DFT results

1. Sr$_2$Ag$_3$Zn (space group No. 69), Hf-for-Sr substitution (next to 8 Ag and 4 Zn), 1 in every 12 substituted: PBEsol density of states within about 0.4 eV of the Fermi level 0.570 states/eV per atom
2. PdNiF6 (space group R-3), (11-20) surface, 9.8 Å film: HISS electron affinity 7.12 eV
3. TiTaC$_2$ (space group No. 123): PBEsol (remark: doubtful) density of states within about 0.4 eV of the Fermi level 0.265 states/eV per atom
4. Cs$_2$U$_2$O$_7$ (space group No. 12), neutral O interstitial, vs. pure elements, 33 atoms/cell: PBEsol defect formation energy 0.75 eV
5. C54 RuAl$_2$, Sr-for-Ru substitution, 1 in every 8 substituted: r2SCAN (remark: doubtful) net spin moment of the cell 0.224 μB, largest spin moment on one atom 0.022 μB
6. FeGaGe (space group No. 70), Sn-for-Ge substitution, 25% Sn substitution: PBEsol density of states within about 0.4 eV of the Fermi level 0.524 states/eV per atom, spin polarisation near the Fermi level -24.85 %, net spin moment of the cell 4.386 μB, largest spin moment on one atom 1.274 μB
7. NaF3 (space group R-3m), (11-20) surface, 7.4 Å film: HSE06 electron affinity 5.13 eV
8. Co$_2$Pt$_2$Ni$_7$ (space group No. 12): PBEsol (remark: without LO-TO splitting) top optical phonon 281 cm⁻¹
9. Pb$_4$SSe$_2$Te (space group No. 160), (11-20)-oriented surface, thickness t = 10.8 Å: optPBE-vdW (remark: doubtful: it includes the strain energy of another functional's geometry) surface energy 0.50 J/m²
10. ZrNiCuAl (space group P-6m2), (11-20) surface, 6.2 Å film: EAM (force field) surface energy 1.44 J/m²
11. Ta$_2$RuNi$_5$ (space group No. 65): HSE06 calculated band gap 0.00 eV
12. Ag$_{14}$GaSn (space group No. 38), neutral vacancy on the Ag sublattice (site 7 of 7), vs. pure elements, 32 atoms/cell: PBEsol defect formation energy 0.84 eV
13. K$_2$ZnTe$_2$ (space group No. 15), neutral Cu interstitial, vs. pure elements, 30 atoms/cell: r2SCAN+D3(BJ) defect formation energy 2.40 eV
14. SrRh$_2$B$_2$ (space group No. 70), (010)-oriented surface, thickness t = 4.7 Å: r2SCAN+D3(BJ)-ATM (remark: doubtful) density of states within about 0.2 eV of the Fermi level 0.510 states/eV per atom
15. W$_2$CoNi$_2$Si$_4$ (space group No. 44): LAK calculated band gap 0.00 eV
16. Pt4Ni3Pd3Cu2 (space group I4/mmm): r2SCAN (remark: doubtful) energy of mixing from Pt2Pd3Cu and Pt2Ni3Cu in the P4/mmm structure 15.23 meV/atom